DFT results

Formula & Symmetry & Case & Method & Remark & Maximum site-projected spin moment [Bohr magnetons] \\
\hline
In2V2O7 & C2/m & (110) surface, 10.3 Å film & r2SCAN & - & 0.000 \\
CmO & Fm-3m & - & PBEsol & not the ground state & 6.058 \\
LiNbFeSn & F-43m & (110) surface, 8.6 Å film & r2SCAN & - & 2.491 \\
NiFe(001) slab & #141 & 12.4 Å film & HSE06 & - & 3.409 \\